When Li incorporated on the Mg sublattice paired with Ti incorporated on the Mg sublattice in periclase (MgO) (most stable configuration of each charge state) is calculated with DD-r2SCAN (remark: the supercell may bias an open shell's anisotropy; not checked against measurements), the (dE_f/dε_∥)_min over orientations, (001) biaxial strain, tension positive, q = -1, E_F = E_VBM is -79 meV/%, the (dE_f/dε_∥)_max over orientations, (001) biaxial strain, tension positive, q = -1, E_F = E_VBM is -44 meV/%, the lowest slope of formation energy vs. tensile strain among defect orientations, uniaxial stress along [110], charge -1, Fermi level at the valence band maximum is -37 meV/% and the maximum strain derivative of the defect formation energy over orientations, uniaxial tension along [110], charge state -1, Fermi level at the VBM is -17 meV/%.
We ran DFT-r2SCAN on vanadium incorporated on the Ce sublattice in fluorite CeO₂ and found that its number of unpaired electrons (q = +2) is 1, its number of unpaired electrons (q = +1) is 0.0, its number of unpaired electrons (q = -1) is 2, its m_loc(V), q = +2, PAW-sphere projection is -0.05 Bohr magnetons and its m_loc(V), q = -1, PAW-sphere projection is 1.82 Bohr magnetons.
When Si on C's site (charge 0; 0.2 Å into the amorphous SiO2 from the interface; nearest its centre are Si at 0.0 Å, O at 1.6 Å and Si at 2.2 Å) in a stack of SiO₂ layer on the 4H-SiC(11̄00) surface is calculated with PBEsol on HSE06 geometries (remark: atoms' shifts narrowly missed their lab check; one small model of the interface), the defect-induced initial-state ΔE_B(O 1s) for one atom at a distance of 3.2 Å from the defect center is -0.17 eV, the mean initial-state C 1s core-level shift (CLS) in binding energy due to the defect for 2 atoms at 3.3 Å from its centre (lower in value of 2 inequivalent sets there) is -0.10 eV, the defect-induced C 1s BE shift without final-state effects (mean of 3 atoms 3.3 Å from the defect center, higher signed value of the 2 site types there) is -0.05 eV, the defect-induced initial-state ΔE_B(O 1s) for one atom at a distance of 3.3 Å from the defect center is 0.13 eV, the defect-induced initial-state ΔE_B(C 1s) for one atom at a distance of 3.4 Å from the defect center is 0.17 eV and the defect-induced initial-state ΔE_B(C 1s) for one atom at a distance of 3.5 Å from the defect center is 0.06 eV.
When the substitutional Cl-Cl pair on Mo sites in Mo (Im3̄m, no. 229) (supercell with 108 lattice sites) is calculated with PBEsol on rescaled r2SCAN geometries (remark: the same calculation in r2SCAN missed its lab check on indium's pairs in Cu and Ag; the two sharing one site, which wasn't tried, may be lower), the binding energy (most stable structure identified, positive for attraction and negative for repulsion) is 0.778 eV.